DFT results

## TaWTe8 (P422), -0.5% uniaxial strain along [001]
GGA-PBE results
volume: 30.0 Å³ per atom

## ZrHfMg2O6 (I4/m, no. 87)
GGA-PBE results
volume: 12.5 Å³ per atom